Compound  Case  Theory  Remark  Energy change of the surface reaction, each species adsorbed on its own [eV]
elementary step *EtCp → *cyclo[C(CHCH3)CHCHCHCH] + *H over Rh(100)  -  r²SCAN+rVV10//rev-vdW-DF2  not checked against measurements  -0.57
the reaction SiH3CH3* → CH3* + SiH3* on Si-terminated PtSi(011) (axes b < a < c) precovered with 3.8 CH2CHCH2 per nm²  1.58 nm² cell  r²SCAN+rVV10//rev-vdW-DF2  not checked against measurements  -0.51